* BiInSe₃ (R3m), temperature: 300, grain: 20, mass of: Bi, mass: 74.9: Boltzmann equation in r2SCAN+rVV10, with Bi's mass set to 74.9 coherence fraction κC/(κP + κC) at 300 K from r2SCAN BTE calculations with one element's mass modified 12.13 %, four-phonon contribution to the total scattering rate of heat-carrying phonons at 300 K with one element's mass modified (BTE, r2SCAN) 13.0 %, mean free path above which phonons carry half of the heat at 300 K (Boltzmann transport equation, r²SCAN, altered mass for one element) 12.2 nm, a-axis lattice thermal conductivity κ_lat at 300 K with mass substitution on one element (r2SCAN, phonon BTE) 1.35 W/(m K), r2SCAN lattice thermal conductivity κ_lat in the b direction at 300 K from the Boltzmann transport equation with one element's mass altered 1.35 W/(m K), κL along c at 300 K (r2SCAN BTE, mass of one atomic species changed) 0.54 W/(m K)